Simulation summary

a collision-limit estimate on ωB97M-V//PBE0-D3(BJ) with Lindemann falloff run on the gas-phase reaction Al(iPr-amd)I2 → Al(iPr-amd)I + I, iPr-amd: N,N'-diisopropylacetamidinate (remark: not checked against measurements) finished: log10 of the upper-bound first-order rate constant (s⁻¹) at 300 °C under 100 Pa of N₂ = -16.2
transition-state theory on ωB97M-V//PBE0-D3(BJ) with Lindemann falloff run on gas-phase reaction AlH2(Me-amd) → AlH + HMe-amd, HMe-amd: N,N'-dimethylacetamidine, Me-amd: N,N'-dimethylacetamidinate (remark: this method missed its lab check on main-group rates; the saddle lies below the separated products; a bond opens before this saddle, over an unknown barrier) finished: log10 of the upper-bound first-order rate constant (s⁻¹) at 300 °C under 100 Pa of N₂ = -11.5
a collision-limit estimate on PBE0-D3(BJ) with Lindemann falloff run on gas-phase reaction cyclo[C(CH3)CH2CH2CH2CH2CH] → cyclo[C(CH3)CHCH2CH2CH2CH] + H (remark: not checked against measurements) finished: log10 of the upper-bound first-order rate constant (s⁻¹) at 300 °C under 100 Pa of N₂ = -13.1
transition-state theory on PBE0-D3(BJ) with Lindemann falloff run on gas-phase reaction CoCp2 → Co + [CH]1[CH][CH][CH]([CH]2[CH][CH][CH][CH]2)[CH]1 (remark: the same calculation in ωB97M-V missed its lab check on main-group rates; the saddle lies below the separated products; a ground state's spin is unsure; a bond opens before this saddle, over an unknown barrier; the products need a change of spin) finished: log10 of the upper-bound first-order rate constant (s⁻¹) at 300 °C under 100 Pa of N₂ = -18.4
a collision-limit estimate on r²SCAN-D4//PBE0-D3(BJ) with Lindemann falloff run on gas-phase reaction Ru(MeCp)2 → Ru(cyclo[C(CH2)CHCHCHCH])(MeCp) + H (remark: not checked against measurements) finished: log10 of the upper-bound first-order rate constant (s⁻¹) at 300 °C under 100 Pa of N₂ = -16.0
a collision-limit estimate on PBE0-D3(BJ) with Lindemann falloff run on gas-phase reaction CuI → Cu + I (remark: not checked against measurements) finished: log10 of the upper-bound first-order rate constant (s⁻¹) at 300 °C under 100 Pa of N₂ = -17.2
a collision-limit estimate on PBE0-D3(BJ) with Lindemann falloff run on the gas-phase reaction Ru(tmm)(CO)3 → Ru(tmm)(CO)2 + CO, tmm: trimethylenemethane (remark: not checked against measurements) finished: log10 of the upper-bound first-order rate constant (s⁻¹) at 300 °C under 100 Pa of N₂ = 0.6
a collision-limit estimate on PBE0-D3(BJ) with Lindemann falloff run on gas-phase reaction ZnI2 → ZnI + I (remark: not checked against measurements) finished: log10 of the upper-bound first-order rate constant (s⁻¹) at 300 °C under 100 Pa of N₂ = -16.4
a collision-limit estimate on ωB97M-V//PBE0-D3(BJ) with Lindemann falloff run on the gas-phase reaction MoCp(CO)2(NO) → MoCp(CO)(NO) + CO (remark: not checked against measurements; a ground state's spin is unsure) finished: log10 of the upper-bound first-order rate constant (s⁻¹) at 300 °C under 100 Pa of N₂ = 0.0
a collision-limit estimate on CCSD(T)//PBE0-D3(BJ) with Lindemann falloff run on gas-phase reaction SiBr2Cl2 → SiBr2Cl + Cl (remark: not checked against measurements) finished: log10 of the upper-bound first-order rate constant (s⁻¹) at 300 °C under 100 Pa of N₂ = -23.3
a collision-limit estimate on r²SCAN-D4//PBE0-D3(BJ) with Lindemann falloff run on gas-phase reaction ZrCpCl3 → ZrCpCl2 + Cl (remark: not checked against measurements) finished: log10 of the upper-bound first-order rate constant (s⁻¹) at 300 °C under 100 Pa of N₂ = -25.6
a collision-limit estimate on CCSD(T)//PBE0-D3(BJ) with Lindemann falloff run on gas-phase reaction cyclo[C(CH3)(SiI3)CHCHCHCH] → cyclo[C(CH3)(SiI2)CHCHCHCH] + I (remark: not checked against measurements) finished: log10 of the upper-bound first-order rate constant (s⁻¹) at 300 °C under 100 Pa of N₂ = -9.4